[PBEsol] Cd4ZnS3Se2 (space group #8) (remark: without LO-TO splitting): highest zone-center phonon = 302 cm-1
[EAM (force field)] TaWMo2 (space group Imm2) (remark: without LO-TO splitting): highest zone-center phonon = 251 cm-1
[PET-OMat-S (machine-learned potential)] LaRuNiAs2 (space group #129) (remark: without LO-TO splitting): highest zone-center phonon = 242 cm-1
[PBEsol] Cs2ZrCl4Br2 (space group #12) (remark: without LO-TO splitting): highest zone-center phonon = 298 cm-1